Calculated properties

* reaction Ru(hfac)2(CO)2* + O* → Ru(CF3C(O)CC(CF3)O)(hfac)(CO)2* + OH* on Ru(0001), hfac: hexafluoroacetylacetonate: r²SCAN+rVV10//rev-vdW-DF2 (remark: the same calculation in rev-vdW-DF2 missed its lab check) activation barrier from the separately adsorbed reactants 2.70 eV
* reaction of adsorbed Al(CH3)2Cl2 with adsorbed Cu to form adsorbed Al(CH3)Cl2 and adsorbed Cu(CH3) on the Al-terminated (001) surface of θ-phase CuAl2: r²SCAN+rVV10//rev-vdW-DF2 (remark: the same calculation in rev-vdW-DF2 missed its lab check; the surface itself rearranges) activation barrier from the separately adsorbed reactants 1.26 eV
* CHCHCHCHCH* + O* → CHCHCHCHC* + OH* on Ir(111): RPBE//rev-vdW-DF2 activation barrier from the separately adsorbed reactants 1.40 eV
* CH3CH(CH2)NC* + O* → CH3C(CH2)NC* + OH* on Ni(111): r²SCAN+rVV10//rev-vdW-DF2 (remark: the same calculation in rev-vdW-DF2 missed its lab check) activation barrier from the separately adsorbed reactants 0.89 eV
* reaction Al(CH3)3Cl* + TiCpCl2* → Ti(CH3)CpCl2* + Al(CH3)2Cl* on Al-terminated γ-TiAl(110): optB88-vdW//rev-vdW-DF2 (remark: the same calculation in rev-vdW-DF2 missed its lab check; a lower minimum lies just before the saddle; only an estimate, as no saddle converged) activation barrier from the separately adsorbed reactants 1.41 eV
* reaction Rh(C2H4)2(Cp)* + O* → Rh(cyclo[CCHCHCHCH])(C2H4)2* + OH* on Rh(111) precovered with 10.2 O per nm², simulation cell of 1.57 nm² in the surface plane: r²SCAN+rVV10//rev-vdW-DF2 (remark: the same calculation in rev-vdW-DF2 missed its lab check on clean surfaces' barriers; includes a transfer of charge that depends on the cell, and is probably overstated; the slab's lower magnetic state isn't used) activation barrier from the separately adsorbed reactants 1.14 eV
* elementary step H2* + F* → HF* + H* on Al3Ti(110) with Al termination: r²SCAN+rVV10//rev-vdW-DF2 (remark: the same calculation in rev-vdW-DF2 missed its lab check; the saddle has no imaginary mode on a rigid slab; DFT didn't follow the whole path) activation barrier from the separately adsorbed reactants 1.25 eV
* elementary step Nb(CH3)3Cl2* + SiH3* → Nb(CH3)3Cl* + SiH3Cl* on Si-terminated NbSi2(10-12): optB88-vdW//rev-vdW-DF2 (remark: the same calculation in rev-vdW-DF2 missed its lab check; the barrier may be too low, as DFT didn't follow the whole path) activation barrier from the separately adsorbed reactants 1.04 eV
* surface reaction MoBr* + H* → Mo* + HBr* on the Si-terminated Mo3Si(110) surface: optB88-vdW//rev-vdW-DF2 (remark: the same calculation in rev-vdW-DF2 missed its lab check; only an estimate, as no saddle converged) activation barrier from the separately adsorbed reactants 1.87 eV
* reaction TiCp(NH)* + H* → Ti(NH)* + CpH* on N/Ti-terminated TiN(100): rev-vdW-DF2 (remark: this method missed its lab check; only an estimate, as no saddle converged) activation barrier from the separately adsorbed reactants 2.30 eV
* reaction TiCl4* + H* → TiCl3* + HCl* on Si/Ti-terminated C54-TiSi2(131) (axes a < b < c): r²SCAN+rVV10//rev-vdW-DF2 (remark: the same calculation in rev-vdW-DF2 missed its lab check; only an estimate, as no saddle converged; a reactant or product has no intact minimum) activation barrier from the separately adsorbed reactants 1.20 eV
* the reaction ScCl3* + Al* → ScCl2* + AlCl* on Al/Sc-terminated Al3Sc(111) precovered with 16.4 Al per nm², 1.16 nm² cell: rev-vdW-DF2 (remark: this method missed its lab check on clean surfaces' barriers; the surface itself rearranges; the layer rearranges into a lower form than its reference; an adsorbed state may be short-lived) activation barrier from the separately adsorbed reactants 0.70 eV
* *Rh(C2H5)Cl2 + *H → *RhCl2 + *C2H6 on the mixed Al/Rh-terminated RhAl(110) surface: r²SCAN+rVV10//rev-vdW-DF2 (remark: the same calculation in rev-vdW-DF2 missed its lab check) activation barrier from the separately adsorbed reactants 0.84 eV
* reaction HF* + O* → OH* + F* on Mo(110): r²SCAN+rVV10//rev-vdW-DF2 (remark: the same calculation in rev-vdW-DF2 missed its lab check; the top lies below the separated reactants or products) activation barrier from the separately adsorbed reactants -0.05 eV
* the reaction MoO2Cl2* + H* → MoO2Cl* + HCl* on Si-terminated tetragonal MoSi2(112): r²SCAN+rVV10//rev-vdW-DF2 (remark: the same calculation in rev-vdW-DF2 missed its lab check; a lower path, on which other bonds change too, may exist; only an estimate, as no saddle converged) activation barrier from the separately adsorbed reactants 2.17 eV
* CH3C(O)NCH2* + O* → CH3C(O)NCH* + OH* on Co(0001): r²SCAN+rVV10//rev-vdW-DF2 (remark: the same calculation in rev-vdW-DF2 missed its lab check) activation barrier from the separately adsorbed reactants 0.90 eV